## Sr3PdGe3 [C2/m, No. 12]
r2SCAN+rVV10 results
D_calc: 5.31 g/cc
formation energy with respect to competing phases: 22 meV per atom
cohesive energy (E_coh): 3.95 eV per atom
electronic DOS g(EF): 0.38 per eV per atom

## CaPd2Al3 (11-21) [P6/mmm, No. 191]
DFT-r2SCAN results
electron work function: 4.0 eV

## Ba3SrSi8O8N8 [P1]
DFT-HSE06 results
E_form: -2.2 eV per atom

## BaBeS2 [I-42d, No. 122]
DFT-HSE06 results
E_form: -1.6 eV per atom

## Zr3Fe4Si4 (015) [Immm, No. 71]
r2SCAN+rVV10 results
specific surface energy: 2.3 J/m2

## ThCo2Sn2 [P4/nmm]
DFT-r2SCAN results
D_calc: 9.79 g/cc
formation energy with respect to competing phases: 89 meV per atom
cohesive energy (E_coh): 4.64 eV per atom
electronic DOS g(EF): 0.57 per eV per atom

## CuCdInSe3 [I-42d]
r2SCAN+rVV10 results
D_calc: 5.72 g/cc
formation energy with respect to competing phases: 7 meV per atom
cohesive energy (E_coh): 3.30 eV per atom

## Ag2HfF6 [P-62m]
the study of doping limits (r2SCAN, against HSE06's band edges) results
EC − EF at the n-type doping limit: 2.10 eV

## Rh3B (023) [Cmcm, No. 63]
DFT-r2SCAN results
electron work function: 5.2 eV

## Ti2GaC MAX phase (10-10)
DFT-PBEsol results
specific surface energy: 2.1 J/m2

## Li3FeO3 (001) [Pnma, No. 62]
r2SCAN+U results
ionization potential (IP): 4.3 eV

## CuSb [P6_3/mmc, No. 194]
DFT-PBEsol results
V/N: 19 A^3/atom

## CaMg4Zn2 [Cmmm, No. 65]
r2SCAN+rVV10 results
E_form: -0.1 eV per atom

## La4As2Br3 [P-3m1, No. 164]
optB86b-vdW results
sliding barrier ΔE_slide: 1.34 meV Å⁻²
energy barrier for interlayer sliding at the more resistant gap if two exist: 1.34 meV Å⁻²

## Bi3ScS6 (11-20) [R-3, No. 148]
r2SCAN+rVV10 results
ionization potential (IP): 5.6 eV

## CaHf3N4 [P6_3/mmc, No. 194]
DFT-r2SCAN results
D_calc: 10.71 g/cc
formation energy with respect to competing phases: 25 meV per atom
cohesive energy (E_coh): 6.89 eV per atom
electronic DOS g(EF): 0.19 per eV per atom

## Gd2W4O15 [P2_1/c, No. 14]
BEEF-vdW results
E_form: -2.6 eV per atom

## Hf5BN4 [I4/m, No. 87], dilute solid solution of copper
DFT-r2SCAN results
solution energy of Cu: 2.30 eV
dissolution energy of copper at saturation: 2.46 eV
volume change per Cu solute atom: 10.9 Å^3
ΔH_sol(saturation) − ΔH_sol(elemental reference): 0.16 eV

## Mg8Hg3PdS12 [P1, No. 1]
DFT-r2SCAN results
shear modulus: 17 GPa
Young's modulus E: 48 GPa

## orthorhombic perovskite scandium chromite
r2SCAN+U results
E_form: -3.1 eV per atom

## CaMg7Zn8Si16As32 [I-4]
r2SCANh results
E_form: -0.4 eV per atom

## LiPdSn2 [Fm-3m, No. 225]
r2SCAN+rVV10 results
V/N: 19 A^3/atom

## Ga2Zr5N3 [R-3m]
DFT-r2SCAN results
shear modulus: 107 GPa
Young's modulus E: 266 GPa

## stannite CuZn2GaSe4 [I-42m, No. 121]
DFT-HSE06 results
E_form: -0.8 eV per atom